Computed values

Calculations on the (100) surface of KCd2F5 (Immm) (7.0 Å film) with r²SCAN+D3(BJ)-ATM yield an electron affinity of 3.34 eV. Calculations on a (11-20)-oriented Cd2S3Se2Zn3 surface (R3m) (film thickness 6.0 Å) with PBEsol yield an electron affinity of 3.94 eV. Calculations on a (010)-oriented AsMgPSi surface (Cc) (film thickness 4.1 Å) with r²SCAN yield an electron affinity of 4.21 eV. With HSE06, we obtain for a (100)-oriented CaNi2O5 surface (Pmmn) (film thickness 3.6 Å) an electron affinity of 3.80 eV. With r²SCAN+D3(BJ)-ATM, we obtain for a (100)-oriented AgAl2CuS4 surface (I-42m) (film thickness 5.3 Å) an electron affinity of 4.92 eV. With r²SCAN, we obtain for a two-dimensional crystal of Hf3S5Se5Ti2 (Cm) (1-layer) an electron affinity of 5.49 eV. With SCAN, we obtain for a (11-20)-oriented HgMgTe2 surface (P3m1) (film thickness 9.2 Å) an electron affinity of 4.05 eV. With TASK, we obtain for a (11-20)-oriented SSn5Te4 surface (R-3m) (film thickness 8.8 Å) an electron affinity of 3.31 eV. With LDA, we obtain for the (100) surface of SnGe3 (C2) (10.4 Å film, hydrogen-capped) an electron affinity of 3.84 eV. With HSE06, we obtain for the (100) surface of SnSe3 (P21/m) (11.1 Å film) an electron affinity of 4.44 eV. With HSE06, we obtain for a (001)-oriented Na4O5U surface (I4/m) (film thickness 4.6 Å) an electron affinity of 1.15 eV. With HSEsol, we obtain for the (001) surface of Ge3Si (P21/m) (13.0 Å film, hydrogen-capped) an electron affinity of 3.55 eV. With r²SCAN, we obtain for a (010)-oriented FLuO3Se surface (P21/m) (film thickness 13.8 Å) an electron affinity of 2.63 eV. Calculations on a (010)-oriented Cl3HgTl surface (Pnma) (film thickness 6.4 Å) with r²SCAN yield an electron affinity of 3.59 eV. Calculations on a (0001)-oriented MgNiO3 surface (R-3) (film thickness 9.0 Å) with HISS yield an electron affinity of 5.89 eV. Calculations on a (11-20)-oriented AlAsCaO surface (P63mc) (film thickness 3.9 Å) with PBEsol yield an electron affinity of 2.62 eV.